Simulation summary

r²SCAN run on Ca2Cu3Si (calcium copper silicide) in Cm, monoclinic finished: reflectivity (450 nm) = 55 %, reflectivity (550 nm) = 57 %, reflectivity (633 nm) = 58 %, reflectivity (650 nm) = 58 %